{"formula": "Zr-Ti-Cu compound ZrTiCu", "sg": "P4/mmm", "xc": "SevenNet-l3i5 (machine-learned potential)", "lowest optical phonon at the zone centre (negative if imaginary) [cm⁻¹]": 77.64}
{"formula": "hafnium titanium carbide HfTi₃C₄", "sg": "Cmmm", "xc": "DFT-HSE06", "calculated band gap [eV]": 0.00}
{"formula": "KNaTl2I4", "sg": "P2/m", "case": "+1.5% uniaxial strain along [100]", "xc": "DFT (LDA)", "calculated smallest direct gap [eV]": 2.450}
{"formula": "Ir-Cu-Al compound IrCuAl₂", "sg": "Fm3̄m", "xc": "PET-OMat-S (machine-learned potential)", "formation energy [eV/atom]": -0.59}